Crystal	System	Theory	Remark	Nd dopant solution energy vs. hexagonal Nd2O3 taken in and monoclinic HfO2 expelled [eV per Nd]
freestanding (100)-oriented HfO2 thin film 6 cation layers thick, cut from the ferroelectric orthorhombic Pca2_1 phase	polar axis c, 1×2 cell, bare, 2 Nd for Hf and 1 O vacancy per 51 Å² cell, dopants in the middle layers	one-shot HSE06 on r²SCAN+rVV10 orbitals and geometries	not checked against measurements; the doped film is only metastable; includes a rearrangement of a face	0.730